calcium tantalum oxynitride (space group Pmc2$_{1}$); r2SCAN+rVV10; crystal density: 7.29 g/cm³; formation energy ΔE$_{cp}$ relative to the most competing phases: -3 meV/atom; energy of cohesion: 6.94 eV per atom
PaNaO$_{3}$ (space group Pm$\bar{3}$m), (100) surface plane; r2SCAN+rVV10; γ$_{surf}$: 0.89 J m⁻²
dysprosium orthoarsenate (space group I4$_{1}$/amd), neutral V$_\text{O}$ center; r2SCAN (remark: 4f moments left out); net magnetic moment of the vacancy supercell relative to the pristine supercell: 0.00 μB
RhRu$_{6}$Ta$_{5}$ (space group Immm), dilute solid solution of palladium; r2SCAN; solution enthalpy ΔH$_{sol}$ of palladium: -0.45 eV; Pd dissolution enthalpy under solute-saturated conditions: 0.01 eV; misfit volume of Pd: 1.0 Å3
PbHo2Te4 (space group P2/m), (001) surface; r2SCAN (remark: may be polar); γ$_{surf}$: 0.57 J m⁻²
Pt$_{4}$SeS$_{3}$ (space group P$\bar{4}$m2); r2SCAN; r2SCAN electronic dielectric constant: 13.19
Nb$_{5}$HfB$_{6}$ (space group C2/m); r2SCAN; net spin moment: 0.00 μ_B/atom
CsI2 (space group I4/mmm); r2SCAN+rVV10; volume per atom: 51.8 Å³ per atom
Ta$_{2}$NdN$_{4}$ (space group Cmcm); r2SCAN; crystal density: 10.94 g/cm³; formation energy ΔE$_{cp}$ relative to the most competing phases: -33 meV/atom; density of states at the Fermi level: 0.18 per eV per atom
SnScO$_{2}$ (space group R$\bar{3}$m), (01$\bar{1}$2) surface plane; r2SCAN+rVV10; work function φ: 3.86 eV
PbHf$_{2}$ (space group I4/mcm); r2SCAN; net spin moment: 0.00 μ_B/atom
Tc$_{2}$PaY (space group Fm$\bar{3}$m); r2SCAN; formation enthalpy: -0.14 eV per atom
MnGa26N27 (space group Fm-3m); r2SCANh; crystal density: 7.43 g/cm³; formation energy ΔE$_{cp}$ relative to the most competing phases: 472 meV/atom
Zn$_{4}$AuZr (space group P6/mmm), (0001) surface plane; r2SCAN (remark: on (0001), next to Au); NH$_{3}$ dissociation barrier relative to the adsorbed molecule at the r2SCAN level: 1.91 eV; activation barrier E$_{a}$ for dissociative adsorption of NH$_{3}$(g) calculated with the r2SCAN functional: 1.23 eV; r2SCAN transition-state energy for NH$_{3}$ dissociation: 1.234 eV
Cu8Ag (space group I4/mmm); r2SCAN; shear modulus of elasticity: 52 GPa; Young modulus: 139 GPa
AlHg$_{2}$CuS$_{4}$ (space group I$\bar{4}$), F$_\text{i}$ center; r2SCAN, against HSE06's band edges; donor transition level below the conduction band minimum: 0.81 eV; energy of the defect's acceptor level (E$_{VBM}$ = 0): 0.61 eV; ionization energy of the deepest defect level, measured from the nearer band edge: 0.61 eV
Rh$_{3}$Mg$_{2}$P$_{3}$ (space group Immm), (001) surface plane; r2SCAN; γ$_{surf}$: 0.76 J m⁻²
Mg2TiO4 (space group P4122), (210) surface; r2SCAN; γ$_{surf}$: 1.51 J m⁻²
MgBa$_{2}$Cl$_{6}$ (space group P2$_{1}$2$_{1}$2$_{1}$); HSE06; calculated band gap E$_{g}$: 6.38 eV
hexagonal WC (space group P-6m2); PBEsol; bulk modulus: 410 GPa; vs measured: bulk modulus = 439 GPa (hexagonal)
CoFe$_{6}$Ge (space group R$\bar{3}$m), (0001) surface plane; RPBE; RPBE E$_{ads}$(N$_{2}$, molecular): -0.11 eV
VCsOF$_{3}$ (space group Pbam); r2SCAN+rVV10; shear modulus of elasticity: 21 GPa; Young modulus: 53 GPa
sodium yttrium oxide (space group C2/c); r2SCAN; shear modulus of elasticity: 64 GPa; Young modulus: 160 GPa
V2Mo13 (space group P-1), (01-1) surface; r2SCAN; work function φ: 4.00 eV